PBEsol+DMFT predicts that a Mn-on-Co substitution (Mn$_\text{Co}$) (site 5 of 7) in trigonal Co-Ni-Cu compound Co$_{7}$Ni$_{2}$Cu (P3m1) (14.3% Mn-doped) has a largest paramagnetic-state d-shell local moment at long times of 0.785 Bohr magnetons and a maximum instantaneous local moment of a d shell of 2.219 Bohr magnetons.